First-principles data

Compound	Case	Method	Remark	¹⁷O quadrupolar coupling constant C_Q [MHz]
amorphous InGaZnO4 cooled from the melt at 3 K/ps	O atom (bonded to 2 Ga; to 2 Ga and 1 Zn without the defect; 1.49 Å from the defect) at interstitial H (charge +1; as a hydroxyl; nearest metals Ga at 2.5 Å, Ga at 2.6 Å, In at 2.6 Å, In at 2.7 Å and In at 2.7 Å)	HSE06 on r2SCAN geometries	such values missed their lab check; a learned potential made the glass; the sign means little, as η is near 1	3.61